Calculated properties

Sr2HfRuO6 (I4/m); MACE-MPA-0 (machine-learned potential) (remark: doubtful: the cell and its end members may not have kept one structure); energy of mixing from SrRuO3 and SrHfO3 in the I4/mcm structure 1.628 meV/atom